Simulation summary

Task: estimate the RPBE//rev-vdW-DF2 result for the reaction Rh(CH2CHCHCH2)(Cp)* → Rh(cyclo[CCHCHCHCH])(CH2CHCHCH2)* + H* on Rh(111) precovered with 7.6 CO per nm² (1.57 nm² of surface per periodic cell) (remark: an adsorbate's ring lies on the surface, and has nearly left its metal; the barrier may be too low, as DFT didn't follow the whole path; the reactant is unbound in this method, so this means little).
Answer: transition-state energy relative to the adsorbed reactant 0.75 eV

Q: What does binary-encounter-Bethe (BEB) theory on G0W0 levels//ωB97X-D3(BJ) give for gaseous ZrCl3(NC4H8) (name: trichloro(pyrrolidino)zirconium) (remark: not checked against measurements)?
A: The electron-impact TICS at 10 eV is 0.0724 Å², the electron-impact TICS at 12 eV is 0.473 Å², the electron-impact TICS at 15 eV is 3.90 Å², the electron-impact TICS at 20 eV is 10.3 Å², the electron-impact TICS at 30 eV is 19.1 Å² and the electron-impact TICS at 50 eV is 26.1 Å².